Calculated properties

Experiment gives bulk ZnS (4H, P63mc) a band gap of 3.85 eV. Calculations on the 4H-ZnS (10-10) surface (P6_3mc) (film thickness 10.0 Å) with r2SCAN meta-GGA yield a theoretical energy gap of 2.4 eV.